Computed values

- low-density amorphous InGaZnO₄ (4.75 g/cm³), Zn atom (neighbours O at 1.89, 1.93 and 2.01 Å; H at 1.72 Å; nearest metal Ga at 2.90 Å; 1.72 Å from the defect) at interstitial H (charge -1; as H on metal; nearest metals Zn at 1.7 Å, In at 2.2 Å, In at 2.2 Å, Ga at 2.9 Å and In at 3.3 Å): HSE06 ΔSCF on r²SCAN geometries (remark: not checked against measurements; a learned potential made the glass; usually not the lowest form at this charge; includes a lasting rearrangement of the glass; without the cell's charged background, about 0.2 eV higher per unit of positive charge) Zn 2p core-level binding energy shift relative to the Zn average in the defect-free film -0.63 eV